DFT results

At the r²SCAN+SOC level, Fr2NaInF6 (Fm-3m) (remark: doubtful: it includes the strain energy of another functional's geometry) shows a heat of formation of -2.97 eV per atom. According to optB86b-vdW, a Cu2Ti(10-10) slab (P6/mmm) (slab thickness = 14.5 Å) (remark: doubtful: it includes the strain energy of another functional's geometry) has a surface energy γ of 2.28 J/m2. At the PET-OMAD-S (machine-learned potential) level, a Bi_Mo center (3-fold site) in CHfMoN (P31m) (substitution level 1/9) shows a ΔE_sub of 2.97 eV. According to HISS, the (100) surface of Cs4RuO4 (I4/m) (8.5 Å film) (remark: not the ground state) has a maximum local spin moment of 1.190 μ_B. At the r2SCAN level, a Br6Li2U(110) slab (C2/m) (slab thickness = 11.3 Å) shows a magnetic moment per atom of 0.22 μB/atom. According to PBEsol+SOC, the (11-20) surface of CrAlF6 (R-3) (5.0 Å film) has a maximum local spin moment of 2.749 μ_B and a maximum on-site orbital magnetic moment (absolute value) of 0.035 μ_B. According to PBEsol, an Al_P^0 center (next to 4 Al) in ordered In0.4Al0.6P0.4As0.6 (Cm) (30-atom supercell, referenced to the pure elements) has an E_form of 3.67 eV. According to rMS-RPBEl, an In_Sn center (6-fold site) in CaSn2 (R-3m) (6.25% In doping) has a DOS within ~0.4 eV of EF of 0.143 states/eV per atom. At the HSE06 level, a (001)-oriented film of Al2Au2Cu3 (roughly 13 angstroms thick, using the ordered phase's crystallographic axes, outermost aluminum atoms replaced by gallium) shows a workfunction of 4.29 eV. According to r²SCAN+rVV10, an O_S center in Pt3Rb2S4 (Fmmm) (substitution level 1/16) has a ΔE_sub of 0.34 eV. According to r2SCAN, a Zr_Lu center in CuLuPbSe3 (Cmcm) (substitution level 1/6) (remark: doubtful: the moment doesn't fit the electron count, so bands are partly filled on this k-mesh) has a calculated width of the largest electronic gap close to EF of 0.897 eV and a calculated energy separation between the highest filled and lowest empty states of 0.000 eV. According to SOGGA11, a Ge_Cu center in BCuS2 (I-42d) (substitution level 1/8) has a ΔE_sub of 3.35 eV. At the r2SCAN level, HfIn2O7Si (Cm) shows a volume per atom of 13.5 A^3/atom. According to HSE06, the (010) surface of K2AuAgO4 (Amm2) (8.6 Å film) has a calculated bandgap energy of 1.92 eV. According to HSE06, the (001) surface of FrCdI3 (C2/m) (6.1 Å film) has a surface energy γ of 0.03 J/m2. According to PBEsol, a CrH6K3(110) slab (Fm-3m) (slab thickness = 8.9 Å) has a maximum local spin moment of 2.234 μ_B.